Formula & System & Functional & Remark & log10 of the forward rate constant from the adsorbed state (s⁻¹) at 250 °C \\
\hline
OH-terminated amorphous SiO2 (4.1 OH nm⁻²) & reaction O-H* + HfCl4 → O-HfCl3* + HCl at a full inhibitor layer of methanesulfonic acid (bound by MeSO3H + OH* → CH3SO3* + H2O; 3.4 per nm²), 1.45 nm² cell, gas at 10 Pa & transition-state theory on rev-vdW-DF2//r2SCAN+rVV10 & not checked against measurements; one patch of a glass that a learned potential made; the slab has a lower form; with estimated vibrations & -1.9 \\
a-Si3N4 with 4.3 NH2/nm² and 4.3 NH/nm² & reaction SiMe3(NHSiMe3) → hmds* + H* (by N-H scission, opening one of the surface's Si-N bonds; SiMe3(NHSiMe3) = hexamethyldisilazane), 1.16 nm² cell, gas at 10 Pa & transition-state theory on ωB97M-V//r2SCAN+rVV10 & r2SCAN+rVV10 missed its lab check on sticking probabilities; its edge-sharing tetrahedra may be unusually reactive; one patch of a glass that a learned potential made; the saddle covers only part of the step; the slab has a lower form; with estimated vibrations & -9.6 \\